First-principles data

At the r2SCAN+rVV10 level, BaSr(O2)2 in Cmmm shows a calculated density of 5.28 g/cm^3, a signed distance to the hull of all other phases (positive above) of 35 meV per atom and a cohesive energy per atom of 4.73 eV per atom.
At the HSE06 level, Ga2GeO5 in Pnnm, no. 58 shows a calculated smallest direct gap of 4.51 eV.
At the r2SCAN+U+rVV10 level, Zn2WO4 in C2/c, no. 15 shows a K0 of 97 GPa.
According to r2SCAN, Na2ZnSiSe4 in I-4, no. 82 has a volume of 25.6 Å³ per atom.
At the r2SCAN level, Pt3SnBi5(0001) surface in P31m, no. 157 shows a r2SCAN energy change on adsorption of CO2 without dissociation of -0.08 eV.
According to r2SCAN+rVV10, Nd2MgSe4(210) surface in Fd-3m, no. 227 has a specific surface energy of 0.72 J/m^2.
According to G0W0@r2SCAN, Nd3NS3 in Pnma (remark: 4f levels left out) has a min. Eg^dir (G0W0, r2SCAN start) of 2.29 eV and a minimum direct gap minus fundamental gap from G0W0 on top of r2SCAN of 0.00 eV.
According to r2SCAN+rVV10, Cs4SCl2 in I41/amd, no. 141 has an enthalpy of formation of -1.82 eV per atom.
At the HSE06 level, Cd2Si2BiP3 in C2 shows a calculated bandgap of 1.18 eV.
According to r2SCAN+rVV10, Sc2Al in P63/mmc has a calculated density of 3.06 g/cm^3, a signed distance to the hull of all other phases (positive above) of -20 meV per atom, a cohesive energy per atom of 4.43 eV per atom and a Fermi-level density of states of 0.90 per eV per atom.
At the r2SCAN level, the (11-20) surface of gamma2-Mn5Al8 in R3m (slab: large) shows a fluorine adsorption energy calculated with the r²SCAN functional of -1.746 eV.
According to r2SCAN, the (310) surface of GaAl3As4 in P-43m has a specific surface energy of 1.05 J/m^2.
According to r2SCAN+rVV10, Sc3SeS3 in I4132, no. 214 has a magnetization M of 0.00 Bohr magnetons per atom.
According to r2SCAN+rVV10, CoSn3 in Cmce, no. 64 has a volume of 20.6 Å³ per atom.
At the r2SCAN+rVV10 level, LiLa(CO3)2(010) surface in C2/c, no. 15 shows an ionization energy of 7.27 eV.
According to G0W0 with spin-orbit coupling, Mg2SiSe4 in Pnma, no. 62 has a calculated bandgap of 3.86 eV.
At the r2SCAN+rVV10 level, the (100) surface of fcc Y in Fm-3m shows a specific surface energy of 1.13 J/m^2.
At the r2SCAN level, MnZr27Te26 in P-6m2, no. 187 shows an enthalpy of formation of -0.95 eV per atom.
According to r2SCAN, against HSE06's band edges, interstitial P in Zn3BeS4 in R3m has a depth of the donor charge transition level from the CBM of 2.41 eV, an acceptor CTL w.r.t. VBM of 1.99 eV and a deepest defect level measured from the nearest band edge of 1.84 eV.
Measurements on ZnO (P63mc) find a density of 5.68 g/cm³ (hexagonal (6mm), single crystal) and a cohesive energy of 3.78 eV per atom (printed per chemical bond, four bonds per atom pair). According to r2SCAN, wurtzite zinc(II) oxide in P63mc, no. 186 has a calculated density of 5.72 g/cm^3, a signed distance to the hull of all other phases (positive above) of -971 meV per atom and a cohesive energy per atom of 3.79 eV per atom.
According to r2SCAN, the (211) facet of ZnAl2S4 (zinc thioaluminate) in I-4, no. 82 has a specific surface energy of 0.75 J/m^2.
According to r2SCAN+U+rVV10, CuCdF4 in I4/mcm, no. 140 has a K0 of 109 GPa.
At the r2SCAN level, MnPtBe2 in Fm-3m, no. 225 shows a volume of 11.0 Å³ per atom.
At the r2SCAN level, aluminate sodalite Sr4Al6O12Se(110) surface shows a specific surface energy of 1.32 J/m^2.